Calculated properties

The reaction O-SiH2(NHtBu)* + NH2 → O-SiH(NHtBu)* + NH3 (hydrogen abstraction by a radical; following O-H* + SiH2(NHtBu)2 → O-SiH2(NHtBu)* + tBuNH2; the grafted Si is bonded to one O of the surface) on hydroxylated α-cristobalite SiO₂(101) (single silanols, 4.9 OH/nm²) (1.63 nm² cell) was studied in transition-state theory on HSE06-D3(BJ)//r2SCAN+rVV10 (remark: not checked against measurements; depends by tenths of an eV on whether the radical is hydrogen-bonded; depends on whether the radical takes a hydrogen bond), where its log_10 k(300 °C) for barrier crossing by the adsorbed reactant (k in s⁻¹) equals 10.0 and its log_10 k(400 °C) for barrier crossing by the adsorbed reactant (k in s⁻¹) equals 10.5.
Within DFT (r2SCAN), the vacancy–H complex (V(Si)–Hᵢ) in beta-SiC (3C polytype, charge -1, C3v symmetry, atom: the defect's H, with 1 C as neighbours) is found to have a highest local vibrational mode (LVM) frequency with only this atom allowed to move of 2899 cm^-1, an Einstein-oscillator wavenumber ν̃_E for one atom vibrating along its second-stiffest axis in an otherwise rigid lattice of 963 cm^-1 and a lowest principal Einstein frequency of the atom with the rest of the lattice held fixed of 957 cm^-1.
Within PBEsol ΔSCF on r2SCAN+rVV10 geometries, a C atom (in C2H6N; bonded to 3 H and N; one of 2 alike) of reacted Sn(NMe2)4 (split into C6H18FN3Sn (with F from the slab, with no bond to the surface) and C2H6N (on Si)) on F-terminated Si(100)-(2×1) (one F per dimer atom) (coverage 0.85 per nm²) (remark: its lab check passed, but had no case like this; other products may be lower) is found to have a C 1s core-level binding energy (CLBE, from the surface's pre-adsorption vacuum level, aligned to one measured peak) of 291.07 eV.
Within rev-vdW-DF2, the loss of one H atom from adsorbed (CH₃)₂NNH₂ to the Ir(111) surface, leaving CH₃N(CH₂)NH₂* and H*, at a CO precoverage of 7.8 per nm² (1.03 nm² cell) (remark: this method missed its lab check on clean surfaces' barriers; the layer rearranges into a higher form than its reference, and a lower one may exist; any barrier to entering the layer is left out) is found to have an ETS − E(gas-phase reactant) of -0.12 eV.
The Ca–Ti complex (Ca(Ga)–Ti(Ga)) in beta-Ga₂O₃ (charge +1, spin 1/2, on the Ga site with 6 O at a mean 2.00 Å and the Ga site with 6 O at a mean 2.00 Å, about C1 symmetry, nucleus: Ti with 6 O at 1.81 to 2.11 Å, part of the defect, 5.12 Å from the atom with the most spin) was studied in PBEsol on HSE06 geometries (remark: transition-metal guests' couplings missed their lab check), where its ⁴⁷Ti isotropic hyperfine coupling constant equals 0.03 MHz and its A_dip(⁴⁷Ti) (A∥ = A_iso + 2A_dip) equals -0.02 MHz.
Within DD-PBE0 on HSE06 geometries, the Si–Y complex (Si(Hf)–Y(Hf)) in tetragonal HfSiO₄ [I4₁/amd] (charge 0, spin 1/2, about Cs symmetry, nucleus: Y with 8 O at 2.20 to 2.50 Å, part of the defect, 2.5 Å from the atom with the most spin) (remark: a lower, rearranged state exists; the isotropic part lacks core polarization) is found to have a ⁸⁹Y Fermi contact coupling a_iso of 2.84 MHz and an anisotropic ⁸⁹Y hyperfine parameter b (A∥ = a + 2b) of -0.07 MHz.
Within PBEsol on HSE06 geometries, the Ta–H complex (Ta(Hf)–Hᵢ) in monoclinic HfO₂ (charge -1, spin 1/2, about C1 symmetry, nucleus: Hf with 7 O at 2.06 to 2.23 Å, 3.95 Å from the atom with the most spin) is found to have a net spin within the atom's Voronoi cell of 0.007 electrons.
A vacancy of La next to interstitial H in rhombohedral LaAlO3 [R-3c] (charge -2, C2 symmetry, local vibrational mode: the highest of 2, mainly a stretch of O-H) was studied in HSE06 at r2SCAN's lattice, where its harmonic vibrational wavenumber equals 3748 cm^-1.
V_O near the SiO₂/Si₀.₅Ge₀.₅(001) interface, Si₀.₅Ge₀.₅ strained to Si (2.0 Å into the amorphous SiO2 from interface 1, total charge +1, reaction: among the atoms of Si-H-Si, a step that breaks Si-H and forms Si-Si and O-H) was studied in DFT (r2SCAN) (remark: one path at one site in one model; a more direct path may be much lower; not checked against measurements), where its energy barrier from the initial state to the transition state equals 2.70 eV.
Within hybrid DFT (HSE06), an Ir substitutional on Ti in rutile TiO₂ [P4₂/mnm] (net spin 3 μB at charge +2 and 2 μB at charge +1) (remark: depends on the cell's size; such values missed their lab check) is found to have a ΔE_rel at q = +2, initial geometry q = +1 of 0.82 eV, an electron–phonon coupling strength (Huang–Rhys factor) in charge state +2, from the geometry of charge state +1 of 16, a ħω_eff, charge state q = +2, along the +2/+1 configuration coordinate of 42 meV, a ΔE_rel at q = +1, initial geometry q = +2 of 0.87 eV, an electron–phonon coupling strength (Huang–Rhys factor) in charge state +1, from the geometry of charge state +2 of 17 and a ħω_eff, charge state q = +1, along the +2/+1 configuration coordinate of 41 meV.
Within B2GP-PLYP-D3(BJ)//ωB97X-D3(BJ), the gas-phase dissociative ionization e⁻ + LaCl3(PMe3) → LaCl2(PMe3)⁺ + Cl + 2 e⁻ (remark: not checked against measurements) is found to have a thermochemical onset at 0 K of 10.57 eV.
Nb on Zr's site next to Sc on Zr's site in monoclinic ZrO2 [P21/c] (charge +1, spin 1/2, about C1 symmetry, nucleus: O with 2 Zr at 2.18 to 2.26 Å and 1 Sc at 2.20 Å, with the most spin) was studied in hybrid DFT (HSE06) (remark: a lower, rearranged state exists), where its PAW-sphere p spin population of the atom equals 0.664 electrons.
Within LAK ΔSCF on r2SCAN geometries, a Hf atom (bonded to 6 O at 2.02 to 2.21 Å and 1 H at 2.15 Å; bonded to the added H; 3.2 Å into the monoclinic HfO2(010) from the electrode's outer plane) at H on O's site (1.8 Å into the monoclinic HfO2(010) from the electrode's outer plane) in a stack of Mo(110)/m-HfO₂(010)/Mo(110) (+5.6 O/nm²) (remark: atoms' shifts narrowly missed their lab check; one small model of the interface; a final state screened by an electron from the metal, up to 1 eV under the poorly screened one; the frozen core made Hf's shifts 21% too large in test molecules) is found to have a XPS binding-energy shift of Hf 4f from the same atom's defect-free value of 0.10 eV.
A free-standing 0.43 nm thick (10-11) film of NbSi2 [P6222] (11 atomic layers, both faces Si-terminated and cut 0.67 Å above the next Si layer) was studied in RPBE on rescaled r2SCAN geometries (remark: this method missed its lab check on elements' work functions; the relaxation wasn't fully converged), where its work function Φ equals 4.72 eV.
The etch step (*Si)GeF3 + *Ge-F → *Si + *Ge + GeF4(g) (GeF4 leaving, with a neighbour's F; once the site has reacted with 2 F2) on dimerized Si₀.₅Ge₀.₅(100)-(2×1) with all dimer atoms singly capped by fluorine (at the Ge that starts bonded to F at 1.70, F at 1.76, F at 1.76, F at 2.27 and Si at 2.37 Å, whose 2.37 Å bond breaks, 1.22 nm² cell) was studied in HSE06-D3(BJ)//r2SCAN+rVV10 with a ωB97M-V cluster correction (remark: r2SCAN+rVV10 missed its lab check on desorption; may include the relief of strain in an etched pit; one random arrangement of the alloy), where its reaction energy for infinitely separated products equals 1.85 eV and its desorption energy of the gas-phase product equals 0.44 eV.
Within hybrid DFT (HSE06), an Al atom (bonded to 5 O at 1.84 to 2.21 Å and 1 As at 2.59 Å; bonded to the added O; 1.3 Å into the amorphous Al2O3 from the interface) at an As dangling bond (backed by one Al, one Ga and one In) with added OH (charge -2; 0.1 Å into the In0.5Ga0.5As from the interface) in a stack of Al2O3 on As-terminated In0.5Ga0.5As(001) (remark: one small model of the interface; the alloy is an ordered stand-in; the passivant doesn't stay bonded at the defect; the defect has rebonded away from its first site) is found to have a net charge on Al from ground-state IAO population analysis of 1.09 e.